formula, symmetry, system, theory, remark, result
monoclinic ZrO2(-111) hydroxylated to 4.5 bridged OH groups/nm², -, "Cl atom (bonded to Zr of the surface; accepting an H bond from O) of reacted HfCp2Cl2 (split into C10H10ClHf (on O) and Cl (on Zr)), 0.75 nm⁻² coverage", r²SCAN ΔSCF on r²SCAN+rVV10 geometries, not checked against measurements; other products may be lower, core-level Cl 2p3/2 binding-energy shift (relative to Cl bonded to Hf in gaseous HfCp2Cl2) -1.61 eV; initial-state part of the Cl 2p3/2 shift (relative to Cl bonded to Hf in gaseous HfCp2Cl2) -0.52 eV; final-state (screening) part of the Cl 2p3/2 shift (relative to Cl bonded to Hf in gaseous HfCp2Cl2) -1.09 eV
"β-Si3N4(0001) with F and NH coverages of 6.0 and 6.0 nm⁻², respectively", -, "ligand transfer F* + AlCl(CH3)2 → Cl* + AlF(CH3)2, which hands Cl to a top Si atom (originally bonded to 3 N and 1 F), 1.50 nm^2 surface supercell", RPBE//r²SCAN+rVV10, not checked against measurements, adsorption energy before reaction (negative if bound) 0.07 eV; reaction energy (from the separated reactants to the separated products) 0.49 eV
gas-phase proton-transfer reaction MoOCl2I2 + HI → MoOClI3 + HCl, -, -, ωB97X-D3(BJ), -, Mo-Cl distance (reacting bond in the first reactant) 2.26 Å; Mo-Cl Mayer bond order (reacting bond in the first reactant) 1.09; Hirshfeld charge on the Mo in the first reactant 0.71 e; H-I distance (reacting bond in the second reactant) 1.61 Å; H-I Mayer bond order (reacting bond in the second reactant) 0.99
hydroxylated alpha-phase Al2O3 (0001) with 15.3 × 10¹⁴ bridging OH groups per cm², -, "N atom (in C4H13AlN; bonded to 3 C and Al) of the adsorbed product of the step O-H* + AlH3(NEtMe2) → O-AlH2(NEtMe2)* + H2, 0.73 nm⁻² coverage", r²SCAN ΔSCF on r²SCAN+rVV10 geometries, not checked against measurements; the product may have lower forms, core-level N 1s binding-energy shift (relative to N bonded to 3 C and Al in gaseous AlH3(NEtMe2)) -1.88 eV; initial-state part of the N 1s shift (relative to N bonded to 3 C and Al in gaseous AlH3(NEtMe2)) -1.07 eV; final-state (screening) part of the N 1s shift (relative to N bonded to 3 C and Al in gaseous AlH3(NEtMe2)) -0.81 eV
polar orthorhombic ZrO2 (space group 29) with cation-site Ba at 6.25% and compensating O vacancies on 3.12% of the O sublattice, -, "(001) film, +2% biaxial strain, one Zr30Ba2O62 SQS", r²SCAN+rVV10, -, mean polar displacement of the anions from their fluorite sites 0.260 Å
monoclinic Ga2O3, -, "vacancy-fluorine pair (VGa–FO), Ga site with 4 O neighbours at a mean 1.84 Å and O site with 3 Ga neighbours at a mean 1.91 Å, magnetic moment 3 μ_B at q = +1 and 2 μ_B at q = 0, metastable configuration at q = +1", HSE, such values missed their lab check, "effective phonon energy (charge +1, along the +1/0 configuration coordinate) 33 meV; relaxation energy (charge 0, from the geometry of charge +1) 1.33 eV; Huang Rhys factor (charge 0, from the geometry of charge +1) 32; effective phonon energy (charge 0, along the +1/0 configuration coordinate) 36 meV"
Q³ α-cristobalite SiO2(101) surface (4.9 SiOH nm⁻²), -, "band of the bend of OH bonded to Si (the highest in wavenumber of 3 such; 2 modes per cell) at the reacting site after the step Ge-O-H* + HfCl4 → Ge-O-HfCl3* + HCl (earlier: GeCl4 binds at O-H and loses Cl as HCl, then H2O replaces the grafted group's Cl with OH, releasing HCl (three times)), supercell cross-section 1.6 nm²", GGA-PBEsol, "not checked against measurements; the product may have lower forms; rough, from few k-points", "infrared intensity (per cell, summed over both in-plane directions) 170 km/mol"
amorphous In2O3, -, "O atom (bonded to 4 In at 2.09 to 2.25 Å), defect-free, quenched sample 6", r²SCAN with semicore states, such values missed their lab check; a learned potential made the glass, quadrupole coupling C_Q of ¹⁷O -1.87 MHz
"GaAs(100)-(2×2), ending in As dimers with one H each", -, "C atom (in C5H16NSi, which has no bond to the surface; bonded to 3 H and Si; C-Si 1.86 Å) of reacted SiMe3(NMe2) (turned into C5H16NSi (with H from the slab, with no bond to the surface)), 0.78 nm⁻² coverage", PBEsol ΔSCF on r²SCAN+rVV10 geometries, "its lab check passed, but had no case like this; other products may be lower", "core-level C 1s binding energy (from the vacuum level of the adsorbate-free surface, calibrated to one measured line) 290.79 eV"
"Ir(111), with a quarter layer of O in fcc hollows (2×2), after adsorbing 15.7 F per nm²", -, "removal of one surface atom as IrF3(g), 1.02 nm² cell", r²SCAN+rVV10, "not checked against measurements; a rebuilt layer, which a real surface needn't reach; an upper bound", "removal energy (at the easiest site found, with any ligands taken from the surface) 4.19 eV"
4H-SiC, P63mc, "beryllium-boron pair (BeSi–BC), 4H polytype, charge 0, spin 1/2, on the hexagonal site of Si and the quasi-cubic site of C, about Cs symmetry, nucleus: C with 4 Si at 1.87 to 1.90 Å, 3.12 Å from the atom with the most spin, mean of 2 alike", HSE, this charge is never the stable one; probably depends on the cell's size, principal ¹³C hyperfine value (smallest in size) -1.22 MHz; principal ¹³C hyperfine value (middle in size) -1.40 MHz; principal ¹³C hyperfine value (largest in size) 12.6 MHz; core-polarization part of the isotropic ¹³C hyperfine coupling -5.26 MHz
a-InZnO (In:Zn = 5:1), -, "O atom (bonded to 2 In and 2 Zn at 1.97 to 2.18 Å), quenched structure 5, no defects", r²SCAN with semicore states, "such values missed their lab check; a learned potential made the glass; the sign means little, as η is near 1", quadrupole coupling C_Q of ¹⁷O -1.45 MHz